Formula & Space group & System & Theory & Calculated band gap [eV] \\
\hline
Ba2V3O9 & P21 & -1% biaxial strain in the (001) plane & HSE12 & 3.63 \\